First-principles data

[r2SCAN meta-GGA] As3Be4Na4P [Imm2, no. 44]: directionally averaged hole effective mass (harmonic mean) = 0.355 m_e, Γ-point frequency of the computational cell's topmost phonon branch = 632.9 cm⁻¹, mixing enthalpy with respect to P63/mmc NaBeP and P63/mmc NaBeAs = 3.215 meV atom⁻¹
[PBEsol+D3(BJ)] CaO6Sn2Sr [Amm2, no. 38] (remark: doubtful): directionally averaged hole effective mass (harmonic mean) = 1.125 m_e
[PBEsol+D3(BJ)] H6NaOsY [F-43m, no. 216] (remark: doubtful): directionally averaged hole effective mass (harmonic mean) = 6.530 m_e
[DFT-LDA] Cl6Cu2Te [R-3, no. 148] (remark: doubtful): directionally averaged hole effective mass (harmonic mean) = 2.251 m_e